formula; case; method; remark; A_iso(⁵¹V) [MHz]; vanadium-51 axial hyperfine parameter b (with A∥ = a + 2b) [MHz]
4H-SiC; defect pair of vanadium on the Si site and a C-on-Si antisite, 4H polytype, charge 0, spin 1/2, on the quasi-cubic site of Si and the quasi-cubic site of Si, about C1 symmetry, nucleus: V with 4 C at 1.96 to 1.99 Å, part of the defect and with the most spin; DD-PBE0 on HSE06 geometries; "transition-metal guests' couplings missed their lab check; the orbital term is left out, and may be large"; -51.7; 84.7